Computed values

[r²SCAN] ScGe2SbSe5 in P3m1 (remark: doubtful: it includes the strain energy of another functional's geometry): formation energy = -0.65 eV per atom